Computed values

adsorbate-free Al (111) facet, N atom (bonded to 2 H and C, and to Al of the surface) of intact adsorbed aniline, at a coverage of 0.91/nm² by r2SCAN+rVV10 → N-H bond distance 1.02 Å, N-C bond distance 1.43 Å, length of the N-Al bond to the substrate 2.20 Å, height h above the top non-H atom of the adsorbate-free slab 2.4 Å
Ru(0001) with one fcc-bound H atom per top-layer Ru atom, N atom (bonded to H, 2 C and Hf) of intact adsorbed Hf(NMe2)4, at a coverage of 0.99/nm² by r2SCAN+rVV10 (remark: partly dissociated, with a bond stretched by over 18%; a bond of the surface opens) → N-H bond distance 1.03 Å, N-C bond distance 1.47 Å, N-Hf bond distance 2.52 Å, height h above the top non-H atom of the adsorbate-free slab 3.2 Å
a-Al2O3 (7.2 F/nm²), N atom (bonded to 2 H and C, and to Al of the surface) of intact adsorbed aniline, at a coverage of 0.90/nm² by r2SCAN+rVV10 (remark: one small patch, and a learned potential made the glass; the surface is metastable, as it has a lower form; a bond of the surface opens) → N-H bond distance 1.02 Å, N-C bond distance 1.45 Å, length of the N-Al bond to the substrate 2.03 Å, height h above the top non-H atom of the adsorbate-free slab 0.2 Å
sinoite (disilicon dinitride oxide), N–H defect pair (N_O–H_i), charge state 0, Cs symmetry by PBEsol at r2SCAN's lattice → N–H bond length at the defect 1.025 Å
β-Si3N4(0001) with 6.0 NH2 and 6.0 NH per nm², surface N atom (bonded to H and 2 Si; donating an H bond to N; 1.5 Å below the surface's top heavy atom; one of 9 alike) by r2SCAN+rVV10 → N-H bond distance 1.02 Å, N-Si bond distance 1.71 Å, H···acceptor distance of the hydrogen bond donated to N 2.24 Å
(10-10) surface of GaN with one NH2 group bound to each outermost gallium atom and one hydrogen atom to each outermost nitrogen atom, surface N atom (bonded to H and Ga, and to Mo of the adsorbate; 0.1 Å above the adsorbate-free surface's top heavy atom) beside the adsorbed product of the step N-H* + MoO2Cl2 → N-MoO2Cl* + HCl, at a coverage of 1.01/nm² by r2SCAN+rVV10 (remark: the product may have lower forms) → N-H bond distance 1.02 Å, N-Ga bond distance 1.90 Å, interatomic distance of the N-Mo bond (substrate to adsorbate) 1.93 Å
OH-terminated amorphous SiO2 (4.1 OH nm⁻²), N atom (in C3H10N, which has no bond to the surface; bonded to H and 3 C; donating an H bond to O) of reacted NMe3 (turned into C3H10N (with H from the slab, with no bond to the surface)), at a coverage of 0.69/nm² by r2SCAN+rVV10 (remark: one small patch, and a learned potential made the glass; the surface is metastable, as it has a lower form; other products may be lower) → N-H bond distance 1.09 Å, N-C bond distance 1.48 Å, H···acceptor distance of the hydrogen bond donated to O 1.54 Å, height h above the top non-H atom of the adsorbate-free slab -0.6 Å
gaseous ethylamine (EtNH2), N atom (bonded to 2 H and C), isolated molecule by r2SCAN+rVV10 → N-H bond distance 1.01 Å, N-C bond distance 1.46 Å
clean (110) surface of NiAl, N atom (bonded to 2 H, and to Al and Ni of the surface) of intact adsorbed NH2, at a coverage of 1.08/nm² by r2SCAN+rVV10 → N-H bond distance 1.01 Å, length of the N-Al bond to the substrate 1.91 Å, length of the N-Ni bond to the substrate 2.02 Å, height h above the top non-H atom of the adsorbate-free slab 1.5 Å
bare Si(100) p(2×2) surface with tilted dimers, N atom (bonded to H and 2 C) of intact adsorbed pyrrole, at a coverage of 0.85/nm² by r2SCAN+rVV10 → N-H bond distance 1.02 Å, N-C bond distance 1.47 Å, height h above the top non-H atom of the adsorbate-free slab 2.2 Å
clean (001)-oriented C54 TiSi2 surface, N atom (bonded to 2 H, and to Si and Ti of the surface) of intact adsorbed NH2, at a coverage of 0.64/nm² by r2SCAN+rVV10 (remark: the thin slab distorts; the surface is metastable, as it has a lower form) → N-H bond distance 1.02 Å, length of the N-Si bond to the substrate 1.86 Å, length of the N-Ti bond to the substrate 2.25 Å, height h above the top non-H atom of the adsorbate-free slab 1.6 Å
OH-terminated amorphous InGaZnO4 (6.9 OH nm⁻²), N atom (in C10H31N5Ta; bonded to H, 2 C and Ta; donating an H bond to O) of reacted Ta(NMe2)5 (turned into C10H31N5Ta (with H from the slab, on Ga and O)), at a coverage of 0.86/nm² by r2SCAN+rVV10 (remark: one small patch, and a learned potential made the glass; the surface is metastable, as it has a lower form; other products may be lower) → N-H bond distance 1.09 Å, N-C bond distance 1.47 Å, N-Ta bond distance 2.38 Å, H···acceptor distance of the hydrogen bond donated to O 1.45 Å, height h above the top non-H atom of the adsorbate-free slab 1.5 Å
adsorbate-free W (110) facet, N atom (in C5H16NSi2; bonded to H and 2 Si, and to W of the surface) of reacted SiMe3(NHSiMe3) (split into C5H16NSi2 (on W) and CH3 (on W)), at a coverage of 0.88/nm² by r2SCAN+rVV10 (remark: other products may be lower) → N-H bond distance 1.02 Å, length of the shortest nitrogen–silicon bond 1.78 Å, max. N-Si bond distance 1.82 Å, length of the N-W bond to the substrate 2.26 Å, height h above the top non-H atom of the adsorbate-free slab 2.4 Å
adsorbate-free Ir (111) facet, N atom (in H3N2; bonded to H and N, and to 2 Ir of the surface) of the adsorbed product of the step N2H4 → NHNH2* + H* (N2H4 dissociates at a bond to H), at a coverage of 0.98/nm² by r2SCAN+rVV10 (remark: the product may have lower forms) → N-H bond distance 1.02 Å, N-N bond distance 1.44 Å, length of the N-Ir bond to the substrate 2.10 Å, height h above the top non-H atom of the adsorbate-free slab 1.7 Å
2H-MoS2 in P63/mmc, N on S's site next to interstitial H, 2H polytype, at the measured lattice, charge 0, C3v symmetry by RPBE → N–H bond length at the defect 1.022 Å
gaseous ethylmethylamine (HNEtMe), N atom (bonded to H and 2 C), isolated molecular species by r2SCAN+rVV10 → N-H bond distance 1.01 Å, N-C bond distance 1.45 Å
clean (100) surface of TiN, surface N atom (bonded to H and 5 Ti; level with the adsorbate-free surface's top heavy atom) beside reacted HCOOH (split into CHO2 (on Ti) and H (on N)), at a coverage of 0.86/nm² by r2SCAN+rVV10 (remark: other products may be lower) → N-H bond distance 1.02 Å, length of the shortest nitrogen–titanium bond 2.20 Å, max. N-Ti bond distance 2.26 Å
clean monoclinic HfO2(-111) surface, N atom (bonded to H and 2 Si, and to Hf of the surface) of intact adsorbed SiMe3(NHSiMe3), at a coverage of 0.76/nm² by r2SCAN+rVV10 (remark: at best metastable, as a reacted form is lower) → N-H bond distance 1.03 Å, length of the shortest nitrogen–silicon bond 1.79 Å, max. N-Si bond distance 1.80 Å, length of the N-Hf bond to the substrate 2.51 Å, height h above the top non-H atom of the adsorbate-free slab 1.4 Å
clean (100) surface of MgO, N atom (bonded to 3 H, and to Mg of the surface) of intact adsorbed NH3, at a coverage of 0.71/nm² by r2SCAN+rVV10 → N-H bond distance 1.01 Å, length of the N-Mg bond to the substrate 2.23 Å, height h above the top non-H atom of the adsorbate-free slab 2.3 Å
AlN(0001) with NH2 (θ = 3/4) and NH3 (θ = 1/4) coadsorbed on separate top-layer Al atoms, surface N atom (bonded to H and Al, and to C of the adsorbate; accepting 2 H bonds from N, donating an H bond to N; level with the adsorbate-free surface's top heavy atom) beside reacted CF2 (turned into CHF2 (with H from the slab, on N)), at a coverage of 1.00/nm² by r2SCAN+rVV10 (remark: the slab has an unscreened polarization field; other products may be lower) → N-H bond distance 1.03 Å, N-Al bond distance 1.88 Å, interatomic distance of the N-C bond (substrate to adsorbate) 1.36 Å, shortest HB length rHB (H to acceptor, accepted from N–H) 2.26 Å, H···acceptor distance of the hydrogen bond donated to N 2.00 Å
gaseous 4-methylamino-3-penten-2-one (Hacnac), N atom (bonded to H and 2 C; donating an H bond to O), isolated molecular species by r2SCAN+rVV10 → N-H bond distance 1.03 Å, length of the shortest nitrogen–carbon bond 1.34 Å, max. N-C bond distance 1.44 Å, H···acceptor distance of the hydrogen bond donated to O 1.74 Å
adsorbate-free Mo (110) facet, N atom (bonded to H, N and C, and to Mo of the surface) of intact adsorbed 1,2,4-triazole, at a coverage of 0.89/nm² by r2SCAN+rVV10 → N-H bond distance 1.02 Å, N-N bond distance 1.46 Å, N-C bond distance 1.49 Å, length of the N-Mo bond to the substrate 2.18 Å, height h above the top non-H atom of the adsorbate-free slab 2.1 Å